Y2Zr2O7 [C2/m]; DFT-r2SCAN; avg. on-site spring constant k of Y 236 N/m; avg. on-site spring constant k of Zr 468 N/m; avg. on-site spring constant k of O 196 N/m